formula, symmetry, theory, remark, top optical phonon [cm-1]
CdHgAsBr, R3m, PET-MAD-S 1.6 (machine-learned potential), without LO-TO splitting, 213